We ran r2SCAN with the gap of HSE06, with independent particles on Al3Ga4I16Tl (P1) (gap: HSE06, wavelength: 190, period: 100, width: 30, height: 150) and found that its thin-film refractive index (n) at λ = 190 nm is 2.03 and its imaginary part of the film's refractive index at 190 nm is 1.18.
When InO8SbSn2 (Immm) is calculated with r2SCAN, the magnetization M is 0.00 Bohr magnetons per atom.